First-principles data

PET-OMat-S (machine-learned potential) predicts that ordered Au4Sn0.5Si0.5 in P-42m (remark: doubtful: the cell and its end members may not have kept one structure) has a mixing enthalpy with respect to I-42m Au4Si and I-42m Au4Sn of 9.152 meV/atom.